Calculated properties

When orthorhombic GeO4Si (C2221, orthorhombic) is calculated with PBE+D3(BJ) (remark: doubtful: it includes the strain energy of another functional's geometry), the energy of mixing from GeO2 and SiO2 in the P41212 structure is 11.82 meV/atom.